Calculated properties

| Compound | System | Functional | Remark | Shift of the vacuum level from the unmodified surface, relative to the potential deep in the slab [eV] |
|---|---|---|---|---|
| AlN(0001) carrying 0.75 F per outermost Al atom, with 3.0 N/nm² each replaced by 3 F | 1.00 nm² surface cell | HSE06//r²SCAN+rVV10 | a rebuilt layer, which a real surface needn't reach; the polar slab has an unscreened field | 0.49 |
| fluorinated anatase TiO2(001) carrying 4.7 atop F per square nanometre, after uptake of 4.7 HF per square nanometre | 1.28 nm² surface cell | rev-vdW-DF2//r²SCAN+rVV10 | a rebuilt layer, which a real surface needn't reach | -0.63 |
| initially bare wurtzite ZnO(10-10), after adsorbing 4.5 H per nm² | 1.34 nm² cell | rev-vdW-DF2//r²SCAN+rVV10 | - | 0.24 |
| H-adsorbed β-Si3N4(0001) (rearranged, initially bare, 12.0 atoms/nm²) | 1.50 nm² surface cell | RPBE//r²SCAN+rVV10 | a rebuilt layer, which a real surface needn't reach | -1.34 |